Calculated properties

rubidium hexafluoronickelate(IV) (Fm-3m), under biaxial strain of +3% in the (001) plane, other dimensions fixed
functional: DFT-PBEsol
energy relative to the unstrained cell: 2.239 meV/atom
mean in-plane stress, positive in tension: 1.209 GPa

Lu1 O7 Sc1 Si2 (C2), biaxial ε∥ = -1.5%, (001) plane
functional: MACE-MPA-0 (machine-learned potential)
energy relative to the unstrained cell: 4.034 meV/atom
mean in-plane stress, positive in tension: -3.542 GPa

Zr3TiN4 (R-3m), +5.4% shear strain between [1-100] and [0001]
functional: DFT (LDA)
computed band gap: 0.00 eV

Bi1 O3 Tl1 (Pbcm)
functional: DFT-r2SCAN
volume: 17.8 Å³ per atom